{"formula": "Mo(cyclo[CCHCHCHCH])(CO)2(NO) on Mo(111)", "xc": "rev-vdW-DF2", "shortest bond from adsorbate Mo to surface Mo [Å]": 2.76, "shortest bond from adsorbate C to surface Mo [Å]": 2.16, "shortest bond from adsorbate O to surface Mo [Å]": 2.07, "shortest bond from adsorbate N to surface Mo [Å]": 2.02, "longest Mo-C bond length within the adsorbate [Å]": 2.40, "longest C-C bond length within the adsorbate [Å]": 1.46}